DFT results

Formula, Symmetry, System, Theory, Remark, me* [m_e]
Al1 H5 Na2, P4/mmm, -, DFT-PBEsol, -, 0.43
monoclinic benzene (C6H6), -, (001)-plane biaxial strain: +3%, optB88-vdW, -, 1.52
CaAl2As2, R-3m, -, DFT (r2SCAN), -, 0.34
Be1 Cu2 Ge1 S4, I-4, -, SOGGA, -, 0.38
F6 N1 Na1 Rb2, Fm-3m, -, DFT (LDA), -, 1.36
C10H14MgN4O8, P-1, at 3 GPa, r²SCAN+rVV10, doubtful, 2.12
Ag2 Ge1 S3, Cmc2_1, (100)-plane biaxial strain: +2.4%, DFT (LDA), -, 0.11
Mo1 O8 V2, Cmm2, -, PBEsol+U, -, 0.85